DFT results

Ta3Ge (I-4), +1.5% biaxial strain in the (001) plane | r2SCAN meta-GGA | calculated bandgap 0.00 eV [experimental value: unstrained Ta3Ge (phase not stated): band gap 0 eV (a metal, no gap)]
CsRbBa2P2 (P-4m2) | AM05 | C13 11.59 GPa | C33 42.65 GPa | C44 3.37 GPa | polycrystalline Poisson's ratio ν (Hill average) 0.358 | longitudinal sound velocity vl (polycrystalline) 2.829 km s⁻¹ | shear sound speed (polycrystalline) 1.329 km s⁻¹
intermetallic ZrCuAl (#74) | r2SCAN meta-GGA | average volume per atom 16.2 A^3/atom
AsCl3 (butter of arsenic) (#148), at 6 GPa | rev-vdW-DF2 (remark: without LO-TO splitting) | highest optical phonon frequency at Γ 338 cm⁻¹